Computed values

Calculations on the (100) surface of MgLa2P2 [P4/mbm] (11.5 Å film) with r2SCAN+SOC yield a work function of 3.1 eV.

With HSE06 hybrid DFT, we obtain for MgTl2SiSe4 [I-42m] a computed direct band gap of 1.307 eV.